Simulation summary

Task: estimate the vdW-DF-C09 result for P substituting for S in Sn3S2Se4 (P-3m1) (12.5% P) (remark: doubtful: the moment doesn't fit the electron count, so bands are partly filled on this k-mesh).
Answer: calculated electronic gap between occupied and empty levels 0.000 eV

Task: estimate the PBEsol result for Al substituting for Si (site 5 of 7) in SiSn (R3m) (4.76% Al).
Answer: calculated electronic gap between occupied and empty levels 0.000 eV

Task: estimate the PBEsol result for a germanium substitutional on aluminum (site 2 of 3) in Al3Ga2As3Sb2 (No. 8) (1 in 9).
Answer: calculated electronic gap between occupied and empty levels 0.000 eV

Task: estimate the PBE+D3(BJ) result for the neutral sulfur vacancy (site 1 of 4) in HfSSe (No. 156) (36-atom cell).
Answer: calculated electronic gap between occupied and empty levels 0.000 eV

Q: What does LDA give for Fe substituting for Mn in MnCr2S4 (I41/amd) (1 in 4) (remark: doubtful: the moment doesn't fit the electron count, so bands are partly filled on this k-mesh)?
A: The calculated electronic gap between occupied and empty levels is 0.000 eV.

Task: estimate the LDA result for Ga4P2AsSb (No. 160).
Answer: calculated electronic gap between occupied and empty levels 0.000 eV

Q: What does LDA give for a bismuth substitutional on silicon (site 2 of 2) in SiGe3 (No. 156) (under -0.75% of biaxial strain in the (0001) plane, 12.5% Bi)?
A: The calculated electronic gap between occupied and empty levels is 0.000 eV.

Q: What does PBE give for a chlorine substitutional on selenium (site 1 of 4) in Hf3ZrSe8 (No. 115) (6.25% Cl)?
A: The calculated electronic gap between occupied and empty levels is 0.000 eV.

Task: estimate the PBE result for a selenium substitutional on tellurium (site 3 of 5) in Sn2Sb2Te5 (No. 8) (1 in 20).
Answer: calculated electronic gap between occupied and empty levels 0.000 eV

Task: estimate the PBE+D3(BJ) result for the neutral sulfur vacancy (site 3 of 3) in SnGeS3Se (No. 156) (24-atom cell).
Answer: calculated electronic gap between occupied and empty levels 0.031 eV

Q: What does PBE give for Sn2GeSi (No. 156)?
A: The calculated electronic gap between occupied and empty levels is 0.000 eV.

Q: What does WC give for Ga3PAsSb (P3m1)?
A: The calculated electronic gap between occupied and empty levels is 0.000 eV.